First-principles data

Calculations on a 2D sheet of Bi$_{2}$AsSbSe$_{3}$Te$_{3}$ with r²SCAN (remark: doubtful: it includes the strain energy of another functional's geometry) yield a ΔE$_{mix}$ vs. isostructural 2D Bi$_{3}$SbSe$_{3}$Te$_{3}$ and 2D As$_{3}$SbSe$_{3}$Te$_{3}$ of 11.72 meV per atom.